{"compound": "rhombohedral (R3m) InGaZnO4 in which 6.25% of the Ga is replaced by Nb ([Nb] = 7.7×10²⁰ cm⁻³)", "system": "crystal with Ga and Zn in separate layers, periodic array of neutral dopants, at the undoped r2SCAN lattice, site symmetry m, no spin-orbit coupling", "method": "TASK on r2SCAN geometries", "remark": "the same calculation in HSE06 missed its lab check; another form is close in energy, and other methods may prefer it", "shift of the absorption onset to higher energy on filling the rigid bands of the undoped host with as many electrons [eV]": 0.922, "rigid-band conductivity effective mass of the pure host at the same free-electron density [m₀]": 0.402, "unscreened plasma energy of the undoped host in the rigid-band approximation at the same electron concentration [eV]": 1.62}
{"compound": "GaAs (F-43m) with Be on 1.56% of the Ga sites (3.4×10²⁰ cm⁻³)", "system": "periodic array of neutral dopants, at the undoped r2SCAN lattice, no spin-orbit coupling", "method": "TASK on r2SCAN geometries", "remark": "the same calculation in HSE06 missed its lab check", "optical band gap widening of the undoped host with the same number of holes in the rigid-band model [eV]": 0.284, "optical hole mass with E_F shifted rigidly in the undoped host bands to give the same hole count [m₀]": 0.385, "unscreened plasmon energy of the undoped host at matched hole density in the rigid-band approximation (RBA) [eV]": 1.11}
{"compound": "P63mc phase of ZnO incorporating 2.6×10²¹ Sc atoms per cm³ in place of 6.25% of its Zn atoms", "system": "periodic array of neutral dopants, at the undoped r2SCAN lattice, no spin-orbit coupling", "method": "HSE06 on r2SCAN geometries", "remark": "this method missed its lab check", "shift of the absorption onset to higher energy on filling the rigid bands of the undoped host with as many electrons [eV]": 1.999, "rigid-band conductivity effective mass of the pure host at the same free-electron density [m₀]": 0.550, "unscreened plasma energy of the undoped host in the rigid-band approximation at the same electron concentration [eV]": 2.57}
{"compound": "rhombohedral (R3m) InGaZnO4 in which 4% of the Ga is replaced by Zr ([Zr] = 4.9×10²⁰ cm⁻³)", "system": "crystal with Ga and Zn in separate layers, periodic array of neutral dopants, at the undoped r2SCAN lattice, no spin-orbit coupling", "method": "LAK on r2SCAN geometries", "remark": "the same calculation in HSE06 missed its lab check", "shift of the absorption onset to higher energy on filling the rigid bands of the undoped host with as many electrons [eV]": 0.766, "rigid-band conductivity effective mass of the pure host at the same free-electron density [m₀]": 0.359, "unscreened plasma energy of the undoped host in the rigid-band approximation at the same electron concentration [eV]": 1.37}
{"compound": "Bi-doped Ge (Fd-3m, 3.12 at.% substitutional Bi, 1.4×10²¹ cm⁻³)", "system": "periodic array of neutral dopants, at the undoped r2SCAN lattice, no spin-orbit coupling, conduction band edge taken at L", "method": "HSE06 on r2SCAN geometries", "remark": "this method missed its lab check", "shift of the absorption onset to higher energy on filling the rigid bands of the undoped host with as many electrons [eV]": 0.596, "rigid-band conductivity effective mass of the pure host at the same free-electron density [m₀]": 0.203, "unscreened plasma energy of the undoped host in the rigid-band approximation at the same electron concentration [eV]": 3.05}
{"compound": "As-doped Ge (Fd-3m, 3.12 at.% substitutional As, 1.4×10²¹ cm⁻³)", "system": "periodic array of neutral dopants, at the undoped r2SCAN lattice, no spin-orbit coupling, conduction band edge taken at L", "method": "HSE06 on r2SCAN geometries", "remark": "this method missed its lab check; the sampled k-points may miss some valleys", "blue shift of the absorption edge of the undoped host at the same electron concentration in jellium [eV]": 0.553, "m*_opt (undoped host + jellium, same electron concentration) [m₀]": 0.201, "unscreened ħω_p (undoped host, same electron count, jellium background) [eV]": 3.07}
{"compound": "rhombohedral (R3m) InGaZnO4 in which 4% of the In is replaced by Sn ([Sn] = 4.9×10²⁰ cm⁻³)", "system": "crystal with Ga and Zn in separate layers, periodic array of neutral dopants, at the undoped r2SCAN lattice, no spin-orbit coupling", "method": "LAK on r2SCAN geometries", "remark": "the same calculation in HSE06 missed its lab check", "shift of the absorption onset to higher energy on filling the rigid bands of the undoped host with as many electrons [eV]": 0.766, "rigid-band conductivity effective mass of the pure host at the same free-electron density [m₀]": 0.359, "unscreened plasma energy of the undoped host in the rigid-band approximation at the same electron concentration [eV]": 1.37}
{"compound": "bulk Ge (Fd-3m) containing B_Ge defects at a site fraction of 0.463% (2.0×10²⁰ cm⁻³)", "system": "periodic array of neutral dopants, at the undoped r2SCAN lattice, no spin-orbit coupling, conduction band edge taken at L", "method": "DFT-r2SCAN", "remark": "the same calculation in HSE06 missed its lab check", "blue shift of the absorption edge [eV]": 0.336, "hole conductivity effective mass [m₀]": 0.261, "unscreened free-carrier plasma energy [eV]": 1.03}
{"compound": "β-Ga2O3 (C2/m) with Si on 4.17% of the Ga sites (1.6×10²¹ cm⁻³)", "system": "periodic array of neutral dopants, site beside 4 O, at the undoped r2SCAN lattice, site symmetry m, no spin-orbit coupling", "method": "DFT-r2SCAN", "remark": "the same calculation in HSE06 missed its lab check", "shift of the absorption onset to higher energy on filling the rigid bands of the undoped host with as many electrons [eV]": 1.370, "rigid-band conductivity effective mass of the pure host at the same free-electron density [m₀]": 0.485, "unscreened plasma energy of the undoped host in the rigid-band approximation at the same electron concentration [eV]": 2.12}
{"compound": "In-doped Ge (Fd-3m, 3.12 at.% substitutional In, 1.4×10²¹ cm⁻³)", "system": "periodic array of neutral dopants, at the undoped r2SCAN lattice, no spin-orbit coupling, conduction band edge taken at L", "method": "LAK on r2SCAN geometries", "remark": "the same calculation in HSE06 missed its lab check", "optical band gap widening of the undoped host with the same number of holes in the rigid-band model [eV]": 0.877, "optical hole mass with E_F shifted rigidly in the undoped host bands to give the same hole count [m₀]": 0.327, "unscreened plasmon energy of the undoped host at matched hole density in the rigid-band approximation (RBA) [eV]": 2.40}
{"compound": "rhombohedral (R3m) InGaZnO4 in which 6.25% of the In is replaced by Ge ([Ge] = 7.7×10²⁰ cm⁻³)", "system": "crystal with Ga and Zn in separate layers, periodic array of neutral dopants, at the undoped r2SCAN lattice, no spin-orbit coupling", "method": "DFT-r2SCAN", "remark": "the same calculation in HSE06 missed its lab check", "shift of the absorption onset to higher energy on filling the rigid bands of the undoped host with as many electrons [eV]": 1.005, "rigid-band conductivity effective mass of the pure host at the same free-electron density [m₀]": 0.391, "unscreened plasma energy of the undoped host in the rigid-band approximation at the same electron concentration [eV]": 1.64}
{"compound": "InAs:Si (F-43m, N_Si = 6.6×10²⁰ cm⁻³, 3.7% of In sites)", "system": "periodic array of neutral dopants, at the undoped r2SCAN+rVV10 lattice, no spin-orbit coupling", "method": "TASK on r2SCAN geometries", "remark": "the same calculation in HSE06 missed its lab check", "shift of the absorption onset to higher energy on filling the rigid bands of the undoped host with as many electrons [eV]": 1.403, "rigid-band conductivity effective mass of the pure host at the same free-electron density [m₀]": 0.264, "unscreened plasma energy of the undoped host in the rigid-band approximation at the same electron concentration [eV]": 1.85}